Computed values

formula & system & functional & remark & principal ⁵⁷Fe hyperfine value (smallest in size) [MHz] & principal ⁵⁷Fe hyperfine value (middle in size) [MHz] & principal ⁵⁷Fe hyperfine value (largest in size) [MHz] & core-polarization part of the isotropic ⁵⁷Fe hyperfine coupling [MHz] \\
\hline
A-type lanthanum oxide & substitutional Fe on the La site (Fe$_{\mathrm{La}}$), charge +3, spin 2, about C1 symmetry, nucleus: Fe with 4 O at 1.70 to 1.73 Å, part of the defect and with the most spin & DFT-HSE06 & transition-metal guests' couplings missed their lab check; this charge is never the stable one; a lower, rearranged state exists; the orbital term is left out, and may be large & -8.10 & -8.64 & -12.2 & -21.0 \\